- gaseous As(OMe)3: PBE0-D3(BJ) shortest As–O bond distance between the central atom and a ligand 1.757 Å, maximum centre–ligand As–O bond distance 1.790 Å, IAO atomic charge at the As center 1.25 e, Bader charge of the central As atom 1.81 e
- gaseous AsO2(OH), name: hydroxodioxoarsenic: ωB97X-D3(BJ) shortest central atom–ligand distance d(As–O) 1.595 Å, longest As(center)–O(ligand) distance 1.728 Å, minimum bond angle θ(O–As–O) 112 °, widest O–As–O angle 136 °